Computed values

With r2SCAN+U shifted to the HSE06 gap, we obtain for AlAtNiO6 [P42nm] a refractive index extrapolated to infinite wavelength of 2.52, a high-frequency dielectric constant of 6.34, a RI at 589 nm of 3.15, a Δn(λ → ∞) of 0.051, a birefringence value (Δn) at λ = 589 nm of 0.228 and a lowest photon energy with direct absorption coefficient α_dir ≥ 1 μm⁻¹ of 1.35 eV.
Calculations on HfK3S3 [C2/m] with r2SCAN+rVV10 shifted to the HSE06 gap yield a refractive index extrapolated to infinite wavelength of 2.40, a high-frequency dielectric constant of 5.74, a RI at 589 nm of 1.94, a Δn(λ → ∞) of 0.935, a birefringence value (Δn) at λ = 589 nm of 1.185 and a lowest photon energy with direct absorption coefficient α_dir ≥ 1 μm⁻¹ of 1.00 eV.
With r2SCAN+rVV10 shifted to the HSE06 gap, we obtain for AgBiBr6Rb [C2] a refractive index extrapolated to infinite wavelength of 2.12, a high-frequency dielectric constant of 4.50, a RI at 589 nm of 2.35, a Δn(λ → ∞) of 0.241, a birefringence value (Δn) at λ = 589 nm of 0.670 and a lowest photon energy with direct absorption coefficient α_dir ≥ 1 μm⁻¹ of 1.29 eV.
Calculations on Ni3O(OH)4 [P-3m1] with r2SCAN+U+rVV10 shifted to the HSE06 gap yield a refractive index extrapolated to infinite wavelength of 1.84, a high-frequency dielectric constant of 3.40, a RI at 589 nm of 1.87, a Δn(λ → ∞) of 0.003, a birefringence value (Δn) at λ = 589 nm of 0.010 and an Abbe number of 38.
With r2SCAN+rVV10 shifted to the HSE06 gap, we obtain for C7H8O9PbS [P-1] a refractive index extrapolated to infinite wavelength of 1.82, a high-frequency dielectric constant of 3.33, a RI at 589 nm of 1.87, a Δn(λ → ∞) of 0.341, a birefringence value (Δn) at λ = 589 nm of 0.397 and an Abbe number of 22.
With r2SCAN shifted to the HSE06 gap, we obtain for MgS4Sc2 [Pnma] a refractive index extrapolated to infinite wavelength of 2.43, a high-frequency dielectric constant of 5.92, a RI at 589 nm of 2.60, a Δn(λ → ∞) of 0.028, a birefringence value (Δn) at λ = 589 nm of 0.047 and an Abbe number of 10.
With r2SCAN shifted to the HSE06 gap, we obtain for CsRb2VO4 [Pmn21] a refractive index extrapolated to infinite wavelength of 1.70, a high-frequency dielectric constant of 2.90, a RI at 589 nm of 1.74, a Δn(λ → ∞) of 0.005, a birefringence value (Δn) at λ = 589 nm of 0.006 and an Abbe number of 31.
With r2SCAN shifted to the HSE06 gap, we obtain for B2MgO6Si [R-3] a refractive index extrapolated to infinite wavelength of 1.70, a high-frequency dielectric constant of 2.88, a RI at 589 nm of 1.71, a Δn(λ → ∞) of 0.073, a birefringence value (Δn) at λ = 589 nm of 0.076 and an Abbe number of 90.
Calculations on Ag2Cl8NaSn [P2/m] with r2SCAN+rVV10 shifted to the HSE06 gap yield a refractive index extrapolated to infinite wavelength of 3.02, a high-frequency dielectric constant of 9.10, a RI at 589 nm of 1.95, a Δn(λ → ∞) of 2.321, a birefringence value (Δn) at λ = 589 nm of 0.193 and a lowest photon energy with direct absorption coefficient α_dir ≥ 1 μm⁻¹ of 0.50 eV.
Calculations on Aurivillius-phase Bi2O9W2 [Pbcn] with r2SCAN shifted to the HSE06 gap yield a refractive index extrapolated to infinite wavelength of 2.33, a high-frequency dielectric constant of 5.45, a RI at 589 nm of 2.43, a Δn(λ → ∞) of 0.074, a birefringence value (Δn) at λ = 589 nm of 0.093 and an Abbe number of 20.
With r2SCAN+rVV10 shifted to the HSE06 gap, we obtain for Dy2LaRb3Te6 [C2/m] a refractive index extrapolated to infinite wavelength of 2.45, a high-frequency dielectric constant of 6.00, a RI at 589 nm of 2.73, a Δn(λ → ∞) of 0.150, a birefringence value (Δn) at λ = 589 nm of 0.265 and a lowest photon energy with direct absorption coefficient α_dir ≥ 1 μm⁻¹ of 2.79 eV.
Calculations on Br2Ca6ClN3 [P-3m1] with r2SCAN shifted to the HSE06 gap yield a refractive index extrapolated to infinite wavelength of 2.07, a high-frequency dielectric constant of 4.31, a RI at 589 nm of 2.16, a Δn(λ → ∞) of 0.024, a birefringence value (Δn) at λ = 589 nm of 0.023 and an Abbe number of 17.
With r2SCAN shifted to the HSE06 gap, we obtain for CeRhTe [F-43m] a refractive index extrapolated to infinite wavelength of 3.70, a high-frequency dielectric constant of 13.7, a RI at 589 nm of 4.00, a lowest photon energy with direct absorption coefficient α_dir ≥ 1 μm⁻¹ of 1.52 eV, a calculated absorption onset energy minus bandgap of 0.26 eV and a lowest photon energy with direct absorption coefficient α_dir ≥ 10 μm⁻¹ of 1.52 eV.
With r2SCAN+rVV10 shifted to the HSE06 gap, we obtain for C10H7CuN7O [P-1] a refractive index extrapolated to infinite wavelength of 1.74, a high-frequency dielectric constant of 3.03, a RI at 589 nm of 1.77, a Δn(λ → ∞) of 0.313, a birefringence value (Δn) at λ = 589 nm of 0.335 and an Abbe number of 36.
Calculations on Br6InLiSr2 [R3] with r2SCAN+rVV10 shifted to the HSE06 gap yield a refractive index extrapolated to infinite wavelength of 1.86, a high-frequency dielectric constant of 3.44, a RI at 589 nm of 1.91, a Δn(λ → ∞) of 0.013, a birefringence value (Δn) at λ = 589 nm of 0.009 and an Abbe number of 20.
With r2SCAN+rVV10 shifted to the HSE06 gap, we obtain for Rb3InI4 [Cmmm] a refractive index extrapolated to infinite wavelength of 1.88, a high-frequency dielectric constant of 3.53, a RI at 589 nm of 1.95, a Δn(λ → ∞) of 0.008, a birefringence value (Δn) at λ = 589 nm of 0.009 and an Abbe number of 15.
Calculations on K2BaZn2O4 [C2/m] with r2SCAN shifted to the HSE06 gap yield a refractive index extrapolated to infinite wavelength of 1.78, a high-frequency dielectric constant of 3.17, a RI at 589 nm of 1.82, a Δn(λ → ∞) of 0.097, a birefringence value (Δn) at λ = 589 nm of 0.107 and an Abbe number of 24.
With r2SCAN+rVV10 shifted to the HSE06 gap, we obtain for C8H16N2O8S2 [P-1] a refractive index extrapolated to infinite wavelength of 1.67, a high-frequency dielectric constant of 2.78, a RI at 589 nm of 1.69, a Δn(λ → ∞) of 0.059, a birefringence value (Δn) at λ = 589 nm of 0.060 and an Abbe number of 51.
With r2SCAN+U shifted to the HSE06 gap, we obtain for NaGeWO5 [C2/c] a refractive index extrapolated to infinite wavelength of 2.14, a high-frequency dielectric constant of 4.58, a RI at 589 nm of 1.97, a Δn(λ → ∞) of 0.401, a birefringence value (Δn) at λ = 589 nm of 0.654 and a lowest photon energy with direct absorption coefficient α_dir ≥ 1 μm⁻¹ of 1.44 eV.
With r2SCAN shifted to the HSE06 gap, we obtain for Li4TiIrO6 [C2] a refractive index extrapolated to infinite wavelength of 2.32, a high-frequency dielectric constant of 5.40, a RI at 589 nm of 2.07, a Δn(λ → ∞) of 0.325, a birefringence value (Δn) at λ = 589 nm of 0.282 and a lowest photon energy with direct absorption coefficient α_dir ≥ 1 μm⁻¹ of 1.62 eV.
Calculations on Rb2NbI4Br2 [C2/m] with r2SCAN+rVV10 shifted to the HSE06 gap yield a refractive index extrapolated to infinite wavelength of 2.13, a high-frequency dielectric constant of 4.53, a RI at 589 nm of 2.34, a Δn(λ → ∞) of 0.055, a birefringence value (Δn) at λ = 589 nm of 0.130 and a lowest photon energy with direct absorption coefficient α_dir ≥ 1 μm⁻¹ of 2.60 eV.
Calculations on LaAgTiO4 [P4/nmm] with r2SCAN shifted to the HSE06 gap yield a refractive index extrapolated to infinite wavelength of 2.20, a high-frequency dielectric constant of 4.85, a RI at 589 nm of 2.27, a Δn(λ → ∞) of 0.073, a birefringence value (Δn) at λ = 589 nm of 0.079 and an Abbe number of 22.
Calculations on ClCuK4O15V5 [P4] with r2SCAN shifted to the HSE06 gap yield a refractive index extrapolated to infinite wavelength of 1.87, a high-frequency dielectric constant of 3.51, a RI at 589 nm of 1.93, a Δn(λ → ∞) of 0.019, a birefringence value (Δn) at λ = 589 nm of 0.042 and a lowest photon energy with direct absorption coefficient α_dir ≥ 1 μm⁻¹ of 3.53 eV.
Calculations on CaNa6O4 [P63mc] with r2SCAN shifted to the HSE06 gap yield a refractive index extrapolated to infinite wavelength of 1.66, a high-frequency dielectric constant of 2.77, a RI at 589 nm of 1.71, a Δn(λ → ∞) of 0.016, a birefringence value (Δn) at λ = 589 nm of 0.018 and an Abbe number of 20.
With r2SCAN+rVV10 shifted to the HSE06 gap, we obtain for Na2SO4·8H2O [P-1] a refractive index extrapolated to infinite wavelength of 1.47, a high-frequency dielectric constant of 2.17, a RI at 589 nm of 1.48, a Δn(λ → ∞) of 0.010, a birefringence value (Δn) at λ = 589 nm of 0.010 and an Abbe number of 87.
Calculations on C7H10OS4Si [P-1] with r2SCAN+rVV10 shifted to the HSE06 gap yield a refractive index extrapolated to infinite wavelength of 1.86, a high-frequency dielectric constant of 3.47, a RI at 589 nm of 1.91, a Δn(λ → ∞) of 0.258, a birefringence value (Δn) at λ = 589 nm of 0.288 and an Abbe number of 23.
Calculations on F3O3V2 [P1] with r2SCAN+U shifted to the HSE06 gap yield a refractive index extrapolated to infinite wavelength of 2.02, a high-frequency dielectric constant of 4.09, a RI at 589 nm of 2.13, a Δn(λ → ∞) of 0.256, a birefringence value (Δn) at λ = 589 nm of 0.221 and an Abbe number of 10.
Calculations on BLiO5U [P21/c] with r2SCAN shifted to the HSE06 gap yield a refractive index extrapolated to infinite wavelength of 1.84, a high-frequency dielectric constant of 3.40, a RI at 589 nm of 1.89, a Δn(λ → ∞) of 0.044, a birefringence value (Δn) at λ = 589 nm of 0.052 and an Abbe number of 25.
Calculations on Br6CrNa2Sn [P1] with r2SCAN+U+rVV10 shifted to the HSE06 gap yield a refractive index extrapolated to infinite wavelength of 1.98, a high-frequency dielectric constant of 3.90, a RI at 589 nm of 2.07, a Δn(λ → ∞) of 0.017, a birefringence value (Δn) at λ = 589 nm of 0.022 and a lowest photon energy with direct absorption coefficient α_dir ≥ 1 μm⁻¹ of 2.38 eV.
Calculations on AgBiF6Rb2 [P21/c] with r2SCAN shifted to the HSE06 gap yield a refractive index extrapolated to infinite wavelength of 1.60, a high-frequency dielectric constant of 2.57, a RI at 589 nm of 1.63, a Δn(λ → ∞) of 0.002, a birefringence value (Δn) at λ = 589 nm of 0.002 and an Abbe number of 35.
Calculations on O6Rb3Tb2Y [C2/m] with r2SCAN shifted to the HSE06 gap yield a refractive index extrapolated to infinite wavelength of 1.83, a high-frequency dielectric constant of 3.35, a RI at 589 nm of 1.86, a Δn(λ → ∞) of 0.063, a birefringence value (Δn) at λ = 589 nm of 0.067 and an Abbe number of 41.
Calculations on Er2Na3SmTe6 [C2/m] with r2SCAN+rVV10 shifted to the HSE06 gap yield a refractive index extrapolated to infinite wavelength of 2.62, a high-frequency dielectric constant of 6.86, a RI at 589 nm of 2.95, a Δn(λ → ∞) of 0.176, a birefringence value (Δn) at λ = 589 nm of 0.318 and a lowest photon energy with direct absorption coefficient α_dir ≥ 1 μm⁻¹ of 2.86 eV.